We ran PBE on intermetallic K4AgAuBi2 (C2/m) (+1% biaxial strain in the (100) plane, other dimensions held) and found that its hole mass (harmonic mean over directions) is 1.117 m_e, its energy relative to the unstrained cell is 0.553 meV/atom and its mean in-plane stress, positive in tension is 0.303 GPa.
We ran LAK on WMoSe2Te2 (P-6m2) (+2.25% uniaxial strain along [1-100]) (remark: doubtful) and found that its hole mass (harmonic mean over directions) is 1.004 m_e.
We ran AM05 on indium vanadium oxide (InVO4) (Cmmm) and found that its hole mass (harmonic mean over directions) is 2.036 m_e.
When indium gallium sulfide (InGaS3) (C2/m) is calculated with r2SCAN, the hole mass (harmonic mean over directions) is 0.317 m_e.